[r²SCAN] orthorhombic CuVS3 in C222_1: volume per atom = 22.7 A^3/atom
[r²SCAN] rhombohedral MoSi2P4 in R3m: volume per atom = 19.1 A^3/atom
[r²SCAN] tetragonal Mn2FeRh4Sb in I4_1/amd, (110) slab: work function = 4.66 eV
[r²SCAN] monoclinic Y2MgBe2Si2O10 in P2_1/c: bulk modulus = 126 GPa
[r²SCAN] rhombohedral TiAl8C7 in R-3m: mass per unit volume = 3.20 g/cm3, energy relative to competing phases = 38 meV per atom, cohesive energy = 5.70 eV/atom
[r²SCAN+rVV10] monoclinic B29C14N29 in Cm: E_f = -1.10 eV/atom
[r²SCAN] trigonal ZnMnTeO6 in P312: bulk modulus = 152 GPa
[r²SCAN] monoclinic Cr2B2P in C2/m: bulk modulus = 112 GPa
[r²SCAN] BaPt3O6 in Cmmm: G-modulus = 55 GPa, elastic modulus = 151 GPa
[r²SCAN] rhombohedral TlMg6Zn7Te7Se7 in R3: volume per atom = 28.2 A^3/atom
[r²SCAN] trigonal Ni3Pt5 in P-3m1: E_f = -0.09 eV/atom
[HSE06] MgNiAl6V8O32 in R3: computed energy band gap = 2.40 eV
[r²SCAN] tetragonal palladium(II) selenide (PdSe) in P4_2/m, neutral Se monovacancy, μ_Se at the Se-rich limit: formation energy = 2.96 eV
[r²SCAN] tetragonal zirconium germanate (ZrGeO4) in I4_1/a, (001) slab, on: cation: adsorption energy for H2O bound to a cationic metal or metalloid centre = -1.05 eV, adsorption energy for NH3 bound to a cationic metal or metalloid centre = -0.98 eV, H2O adsorption energy minus NH3 adsorption energy on a metal/metalloid cation = -0.07 eV
[r²SCAN+rVV10] orthorhombic Ba2Sn2Bi in Cmmm, (151) slab: γ_surf = 0.53 J m-2
[r²SCAN] cubic Ta3Cr3C in Fd-3m, (331) slab, spin polarisation off: γ_surf = 3.39 J m-2
[r²SCAN] tetragonal Ti5Si4 in P4_12_12, (110) slab: work function = 4.59 eV
[QSGW with the vertex] zinc-blende Ge0.5Si0.5: bandgap E_g (QSGW + vertex) = 1.26 eV, minimum direct band gap from QSGW with vertex corrections = 2.58 eV [experimental value: Ge0.5Si0.5 (alloy, amorphous): optical gap = 1.43 eV (film, hydrogenated a-Si,Ge:H, about 50 at.% Ge, magnetron sputtered, Tauc plot)]
[r²SCAN] tetragonal Ni9Pt in P4/nmm, element: Pt: E_surf for the lowest-energy termination of the most easily formed face = 1.11 J m-2, electron work function for the energetically most favorable surface orientation and termination = 5.26 eV, exposed Pt fraction on the most stable surface (top view) = 100 %
[r²SCAN+rVV10] monoclinic AgMgGaSe3 in Cm: computed direct gap E_g^dir = 0.81 eV
[r²SCAN] tetragonal LiTb2Ni2 in P4/mbm: volume per atom = 19.6 A^3/atom
[r²SCAN] triclinic Ba8Bi2O11 in P-1: E_f = -2.44 eV/atom
[r²SCAN] CoRu15Si16 in Fm-3m: total magnetic moment per atom = 0.00 μB per atom
[r²SCAN+U] La2CoHfO6 in P21/c: largest atomic magnetic moment = 2.57 μB, energy advantage of parallel spin alignment over the best alternative arrangement = -59 meV per magnetic atom
[r²SCAN+rVV10] triclinic AgCd4Al(BF4)4F12 in P-1, (001) slab: ionisation energy I at the semilocal level = 11.01 eV, semilocal electron affinity χ = E_vac − E_C = 10.26 eV
[HSE06] Bi2O3 in C2: computed direct gap E_g^dir = 3.61 eV [experimental value: Bi2O3 (β, tetragonal, P-421c): band gap = 2.58 eV]
[r²SCAN] tetragonal LuB2C2 in P4/mbm: E_f = -0.48 eV/atom
[r²SCAN] hexagonal La3Y2Pt3 in P6_3/mcm: E_f = -1.01 eV/atom
[G0W0@r²SCAN (with r²SCAN's spin-orbit coupling added)] hexagonal LiBaSb in P6_3/mmc: computed minimum direct band gap (G0W0+SOC) = 1.65 eV, lowest direct bandgap relative to the fundamental bandgap (one-shot GW with spin-orbit interaction) = 0.19 eV
[r²SCAN] monoclinic Mo6NiZn3N2 in P2_1: total magnetic moment per atom = 0.00 μB per atom
[r²SCAN] monoclinic V4Ni12Cu3Zn in P2_1/m: total magnetic moment per atom = 0.00 μB per atom
[r²SCAN] tetragonal Cs8Mg32Sb3As21 in P4mm: bulk modulus = 29 GPa